First-principles data

PET-OMat-S (machine-learned potential) run on orthorhombic Hg6S5Se in C222, #21 (remark: without LO-TO splitting) finished: highest-frequency Γ mode without LO–TO splitting = 250 cm⁻¹
PET-OMAD-S (machine-learned potential) run on Ag2ZnSiSSe3 in Cc finished: E_f = -0.37 eV/atom
HSEsol+SOC run on monoclinic Sc2Y3SiTe5 in C2/m, #12, (010) plane strained biaxially by +1.6% finished: calculated band gap = 0.00 eV
DFT (r2SCAN) run on tetragonal TiSn2O4 in P4_2/mbc, #135 finished: electron band mass = 1.36 m₀
DFT (PBEsol) run on orthorhombic W3Ta2N5 in Amm2, #38, (001) plane strained biaxially by -1% finished: mean atomic volume = 10.2 Å³ per atom
DFT (PBEsol) run on tetragonal ZnAuAs in P-42m, #111 (remark: doubtful) finished: D(E) averaged from about 0.4 eV below to about 0.4 eV above E_F = 0.330 states/eV per atom, configurational energy (F-43m ordering taken as zero) = 11.42 meV/atom
DFT (PBEsol) run on orthorhombic SnGe3Te4 in Pmmm, #47 finished: minimum optical phonon frequency ω_min at the Γ point (imaginary modes negative) = -73.58 cm⁻¹
RPA@r²SCAN run on Li2BaAsP in I4mm finished: E_f = -1.00 eV/atom
TM run on monoclinic Mg3S2Se in Cc, #9 finished: mean atomic volume = 23.5 Å³ per atom
DFT (PBEsol) run on D1a Ni4W finished: calculated density = 12.33 g cm⁻³, average nearest-neighbor distance ⟨d_NN⟩ = 2.504 Å, unit-cell parameter a = 5.668 Å, c = 3.511 Å, mean distance between the tungsten site and the 12 closest atoms = 2.520 Å [measured: a = 5.73, c = 3.553 Å (tetragonal b.c., ordered, X-ray diffraction)]
hybrid DFT (HSE06) run on trigonal Ga2Ni2ScSr in P-3m1, #164, constrained to the SrScPt2Ga2 lattice (remark: doubtful: a control may not isolate what it is meant to, or may not be quite as described) finished: compression modulus = 50 GPa
HSE03 run on CsPbH in P21/m, on the lattice of CsSnH finished: calculated minimum direct band gap = 0.861 eV